Simulation summary

r2SCAN+D3(BJ)-ATM gives v_Cs^0 in orthorhombic cesium trifluorostannate (CsSnF3) [Pnma, orthorhombic] (40-atom cell, μ_i = μ_i(pure element)) (remark: doubtful: it includes the strain energy of another functional's geometry) a formation energy of 5.05 eV.
r2SCAN+D3(BJ)-ATM+SOC predicts that Cu_Te^0 (next to 3 Ag, 2 Sn and 1 Te) in monoclinic AgCuSnTe3 [P21/m, monoclinic] (24-atom cell, μ_i = μ_i(pure element)) (remark: doubtful: it includes the strain energy of another functional's geometry) has a formation energy of 1.22 eV.
optPBE-vdW gives Mg_Ti^0 in orthorhombic dimagnesium titanate (Mg2TiO4) [Pbam, orthorhombic] (28-atom cell, μ_i = μ_i(pure element)) (remark: doubtful: it includes the strain energy of another functional's geometry) a formation energy of 6.20 eV.
DFT (PBEsol) predicts that N_i^0 in orthorhombic CaAu2 [Imma, orthorhombic] (Ca-rich environment, 24 atoms per supercell) has a formation energy of 1.49 eV.
r2SCAN meta-GGA predicts that Ga_Sc^0 in monoclinic ScInGa2N4 [C2/m, monoclinic] (32-atom cell, μ_i = μ_i(pure element)) has a formation energy of 4.00 eV.
DFT (PBEsol) predicts that Va_Zn^0 (next to 12 Zn) in cubic VZn7 [Fm-3m, cubic] (V-rich environment, 32 atoms per supercell) (remark: doubtful) has a formation energy of 0.08 eV.
rVV10 predicts that Cu_i^0 in monoclinic MgMn2Cl6 [C2/m, monoclinic] (36-atom cell, μ_i = μ_i(pure element)) (remark: not the ground state) has a formation energy of 2.06 eV.
DFT (PBEsol) predicts that v_Y^0 in tetragonal YCoSi [P4/nmm, tetragonal] (24-atom cell, μ_i = μ_i(pure element)) has a formation energy of 3.33 eV.
PET-OMat-S (machine-learned potential) predicts that v_Cu^0 in hexagonal CaCuSb [P63/mmc, hexagonal] (24-atom cell, μ_i = μ_i(pure element)) has a formation energy of 0.08 eV.
MACE-MPA-0 (machine-learned potential) predicts that Li_i^0 in trigonal Sn12GeSiO16 [P3m1, trigonal] (30-atom cell, μ_i = μ_i(pure element)) has a formation energy of -0.86 eV.
HSE06 hybrid DFT gives Co_Pd^0 in delafossite PdCoO2 [R-3m, rhombohedral] (28-atom cell, μ_i = μ_i(pure element)) (remark: doubtful: it includes the strain energy of another functional's geometry) a formation energy of -0.79 eV.
rVV10 gives a neutral Au vacancy in AuInTe2 [Pbcn] (32-atom cell, from the pure elements) (remark: doubtful) a formation energy of 0.53 eV.
DFT-LDA gives Y_Pd^0 (site 3 of 4) in tetragonal YTi2Pd9 [P4/mmm, tetragonal] (24-atom cell, μ_i = μ_i(pure element)) (remark: doubtful: it includes the strain energy of another functional's geometry) a formation energy of 1.30 eV.
LAK gives a neutral Cd interstitial in CdSnCl6 [R-3] (32-atom cell, from the pure elements) (remark: doubtful: it includes the strain energy of another functional's geometry) a formation energy of -0.45 eV.
r2SCAN+SOC predicts that v_N^0 (site 1 of 4) in monoclinic Zr3Nb2CN4 [Cm, monoclinic] (30-atom cell, μ_i = μ_i(pure element)) (remark: doubtful: it includes the strain energy of another functional's geometry) has a formation energy of 2.48 eV.
HSE06 hybrid DFT gives a neutral Mg-on-Zn antisite (site 2 of 7) in MgZn7S7Te [P1] (32-atom cell, from the pure elements) a formation energy of -1.06 eV.
HSE06 hybrid DFT gives v_Ga^0 (site 2 of 2) in tetragonal GaAlSb2 [P-4m2, tetragonal] (48-atom cell, μ_i = μ_i(pure element)) (remark: doubtful: it includes the strain energy of another functional's geometry) a formation energy of 3.05 eV.
r2SCAN meta-GGA predicts that Ti_Pd^0 in cubic TiPdNi4 [F-43m, cubic] (24-atom cell, μ_i = μ_i(pure element)) has a formation energy of -0.94 eV.
HSE06 hybrid DFT gives v_Ca^0 (16-fold site) in monoclinic Ca3Pt7Cu2 [C2/m, monoclinic] (36-atom cell, μ_i = μ_i(pure element)) (remark: doubtful: it includes the strain energy of another functional's geometry) a formation energy of 3.27 eV.
PET-OMAD-S (machine-learned potential) gives v_Li^0 in orthorhombic Na3LiI4 [Cmmm, orthorhombic] (32-atom cell, μ_i = μ_i(pure element)) a formation energy of 2.72 eV.
DFT (PBEsol) gives Ar_i^0 in tetragonal MgAgZn2Se4 [I-42m, tetragonal] (32-atom cell, μ_i = μ_i(pure element)) (remark: doubtful: a reported test of magnetic order or of stability may not show what is said of it) a formation energy of 1.04 eV.
r2SCAN meta-GGA predicts that v_As^0 (site 4 of 7) in monoclinic In3Al4As7 [Cm, monoclinic] (42-atom cell, μ_i = μ_i(pure element)) has a formation energy of 4.02 eV.
MACE-MPA-0 (machine-learned potential) predicts that a neutral Zr-on-Al antisite (site 1 of 2) in PbAl2ZrO6 [R3] (70-atom cell, from the pure elements) has a formation energy of -0.48 eV.
r2SCAN meta-GGA gives a neutral Sn vacancy in Y3RuAl3Sn2 [P31m] (27-atom cell, from the pure elements) a formation energy of 2.51 eV.